DFT results

formula; case; method; remark; thermochemical threshold energy at 0 K [eV]
gas-phase ion-pair formation e⁻ + Al(OEt)3 → Al(OEt)2⁻ + OEt⁺ (rearranged) + e⁻; -; B2GP-PLYP-D3(BJ)//ωB97X-D3(BJ); not checked against measurements; 9.78
the gas-phase ion-pair formation e⁻ + GeMeCl3 → GeCl3⁻ + CH3⁺ + e⁻; -; B2GP-PLYP-D3(BJ)//ωB97X-D3(BJ); not checked against measurements; 9.30
gas-phase DI process e⁻ + AsH2(NCO) → 2e⁻ + AsH2⁺ + NCO; -; ωB97M-V//ωB97X-D3(BJ); not checked against measurements; 12.45
dissociative electron attachment to gas-phase CHCl2I yielding CHClI⁻ + Cl; -; B2GP-PLYP-D3(BJ)//ωB97X-D3(BJ); not checked against measurements; 1.48
gas-phase dissociative ionization e⁻ + SnMe3F → SnMe3 + F⁺ + 2 e⁻; -; B2GP-PLYP-D3(BJ)//ωB97X-D3(BJ); not checked against measurements; 22.67
the gas-phase dissociative electron attachment e⁻ + GeMe2(NH2) → GeMe(NH2) + CH3⁻; -; PBE0-D3(BJ)//ωB97X-D3(BJ); not checked against measurements; 1.62
gas-phase dissociative ionization e⁻ + Hdmpd → CH3C(CH)CH3⁺ (rearranged) + CH3CCH2 + 2 e⁻; parent molecule: 2,4-dimethyl-1,3-pentadiene; B2GP-PLYP-D3(BJ)//ωB97X-D3(BJ); this method's mean absolute error is over its lab check's limit; 11.73
the gas-phase dissociative ionization e⁻ + 1-C4H8 → CH3CH2CHCH + H⁺ + 2 e⁻; parent molecule: 1-butene; r2SCAN-D4//ωB97X-D3(BJ); -; 18.10
reaction LaCl2I(g) + e⁻ → LaClI⁺(g) + Cl⁻(g) + e⁻; -; PBE0-D3(BJ)//ωB97X-D3(BJ); not checked against measurements; 7.65
gas-phase dissociative ionization e⁻ + c-C4F7 → C4F6 (SMILES FC1(F)[C]C(F)(F)C1(F)F) + F⁺ + 2 e⁻; parent molecule: heptafluorocyclobutyl radical; r2SCAN-D4//ωB97X-D3(BJ); not checked against measurements; 22.71
gas-phase dissociative attachment (e + GaH2(PH3) → PH3 + GaH2⁻); -; ωB97M-V//ωB97X-D3(BJ); not checked against measurements; -0.79
gas-phase dissociative ionization e⁻ + GaBr3(SMe2) → GaBr2(SMe2) + Br⁺ + 2 e⁻; -; r2SCAN-D4//ωB97X-D3(BJ); not checked against measurements; 15.53
ionizing collision of an electron with a free SiH3(OAc) molecule producing SiH2(OAc) + H⁺ + 2e; -; CCSD(T)//ωB97X-D3(BJ); not checked against measurements; 17.59
dissociative electron attachment to gas-phase TaOCl3 yielding TaCl3⁻ + O; -; r2SCAN-D4//ωB97X-D3(BJ); "not checked against measurements; a ground state's spin is unsure"; 6.97
gas-phase dissociative ionization e⁻ + GeCl(NMe2) → Ge(NMe2)⁺ + Cl + 2 e⁻; -; ωB97M-V//ωB97X-D3(BJ); not checked against measurements; 10.61
gas-phase DI process e⁻ + GeH(SiH3) → 2e⁻ + GeH⁺ + SiH3; -; r2SCAN-D4//ωB97X-D3(BJ); not checked against measurements; 10.31
the gas-phase dissociative ionization e⁻ + AsHBr → AsBr⁺ + H + 2 e⁻; -; ωB97M-V//ωB97X-D3(BJ); not checked against measurements; 11.45
electron-impact ion-pair formation from gas-phase IrF3(NH2) producing IrF3⁻ and NH2⁺; -; PBE0-D3(BJ)//ωB97X-D3(BJ); "not checked against measurements; a ground state's spin is unsure"; 11.45
gas-phase ion-pair formation e⁻ + TiCl4(SMe2) → TiCl4⁻ + Me2S⁺ + e⁻; -; PBE0-D3(BJ)//ωB97X-D3(BJ); not checked against measurements; 6.18
gas-phase DI process e⁻ + Fe(C2H4)(CO)3 → 2e⁻ + Fe(CO)3⁺ + C2H4; -; PBE0-D3(BJ)//ωB97X-D3(BJ); "not checked against measurements; a ground state's spin is unsure"; 8.23
the gas-phase ion-pair formation e⁻ + ReO3(OMe) → ReO3⁻ + OCH3⁺ (rearranged) + e⁻; -; B2GP-PLYP-D3(BJ)//ωB97X-D3(BJ); not checked against measurements; 8.18
electron-impact ion-pair formation of Br⁺ and F⁻ from gas-phase BrF; -; CCSD(T)//ωB97X-D3(BJ); not checked against measurements; 10.82
the gas-phase ion-pair formation e⁻ + AuMe(NH3) → AuMe⁻ + NH3⁺ + e⁻; -; r2SCAN-D4//ωB97X-D3(BJ); not checked against measurements; 10.53
the gas-phase dissociative ionization e⁻ + Mo(NH2)3 → Mo(NH2)2⁺ + NH2 + 2 e⁻; -; CCSD(T)//ωB97X-D3(BJ); not checked against measurements; 10.48
dissociative electron attachment to gas-phase P(CF3)2 forming CF3⁻ and P(CF3); -; B2GP-PLYP-D3(BJ)//ωB97X-D3(BJ); not checked against measurements; 1.01
gas-phase CO⁺ formation via e⁻ + RhBr(CO) → RhBr + CO⁺ + 2e⁻; -; CCSD(T)//ωB97X-D3(BJ); not checked against measurements; 15.87
gas-phase dissociative ionization e⁻ + Sn(hmds) → Sn⁺ + hmds + 2 e⁻; hmds: bis(trimethylsilyl)amido; r2SCAN-D4//ωB97X-D3(BJ); not checked against measurements; 10.36
the gas-phase dissociative ionization e⁻ + MoO(OH) → Mo(OH)⁺ + O + 2 e⁻; -; ωB97M-V//ωB97X-D3(BJ); "not checked against measurements; unsure, as CCSD(T) disagrees"; 13.90
gas-phase DI process e⁻ + MgH(OH) → 2e⁻ + MgH⁺ + OH; -; B2GP-PLYP-D3(BJ)//ωB97X-D3(BJ); not checked against measurements; 11.70
reaction GeH2I2(g) + e⁻ → GeHI2⁺(g) + H⁻(g) + e⁻; -; PBE0-D3(BJ)//ωB97X-D3(BJ); not checked against measurements; 10.11
dissociative electron attachment to gas-phase BBr3 yielding BBr2⁻ + Br; -; r2SCAN-D4//ωB97X-D3(BJ); not checked against measurements; 2.74
the gas-phase dissociative ionization e⁻ + SiH2F(NsBu2) → SiH2(NsBu2)⁺ + F + 2 e⁻; -; r2SCAN-D4//ωB97X-D3(BJ); not checked against measurements; 12.53